We ran HSE06 hybrid DFT on F4Pb (I4/mmm, No. 139) and found that its computed E_gap is 3.9 eV.